Calculated properties

SnSi$_{7}$C$_{8}$ (P3m1) by GFN1-xTB (tight binding) -> volume per atom 12 Å³ per atom
CoCu (P-6m2), -0.8% (11-20) biaxial strain by SevenNet-l3i5 (machine-learned potential) -> volume per atom 11 Å³ per atom
In$_{2}$AlAs$_{3}$ (P-3m1) by PET-OMAD-S (machine-learned potential) -> volume per atom 21 Å³ per atom
WMoN$_{2}$ (P3m1), +1.5% [0001] uniaxial strain by DFT-r2SCAN -> volume per atom 12 Å³ per atom